DFT results

In1 S1 (Pnnm, orthorhombic), +1.5% strain along the [001] axis, no transverse cell relaxation / HSE06 (remark: doubtful: a control may not isolate what it is meant to, or may not be quite as described) / electron band mass: 0.60 m₀ [measured: unstrained In1 S1 (orthorhombic, Pnnm): electron mass = 0.4 m_e]
Na3CrI6 (P-31c) / r2SCAN / electron band mass: 6.17 m₀
Cs1 O4 Rb2 Tc1 (I-4, tetragonal) / r2SCAN / electron band mass: 1.61 m₀
Mg1 Pb3 S4 (P4/mmm, tetragonal), +1% equibiaxial strain in (001) / HLE16 / electron band mass: 0.26 m₀
I6 Li2 Ti1 (P-31m, trigonal) / r²SCAN+D3(BJ) (remark: doubtful) / electron band mass: 2.27 m₀
C5 Hf1 Si4 (R3m, rhombohedral) / PBEsol / electron band mass: 0.46 m₀
double perovskite NaBa2O6I / PBEsol / electron band mass: 0.49 m₀
Au1 Br2 Cl1 K2 Rb2 (P2/m, monoclinic) / LDA / electron band mass: 0.66 m₀